Compound; Symmetry; System; Theory; Result
Ag5PO4F2; Amm2; +1.5% axial strain in the [100] direction; HSE06; "theoretical direct gap Eg,dir 1.986 eV; strain energy per atom 0.667 meV per atom; tension-positive uniaxial stress 0.991 GPa"
Ga7N2P5; I-4m2; +2.25% axial strain in the [001] direction; HSE06; theoretical direct gap Eg,dir 1.085 eV
CIN; R3m; at 1 GPa; DD-RSH-CAM; theoretical direct gap Eg,dir 7.210 eV
In2GaBNP3; P1; -1% biaxial strain in the (010) plane; GW (G0W0 from r2SCAN); theoretical direct gap Eg,dir 0.681 eV